Simulation summary

[rVV10] C14H12F4Br2N2 [P21/c]: G_VRH = 6.49 GPa, isotropic Young's modulus in the Voigt–Reuss–Hill (VRH) scheme = 16.69 GPa, Poisson's ratio from the Hill-averaged bulk and shear moduli = 0.286